formula  method  atomic volume [Å³ per atom]
CuPt-ordered In0.5Ga0.5Sb  DFT-r2SCAN  32.1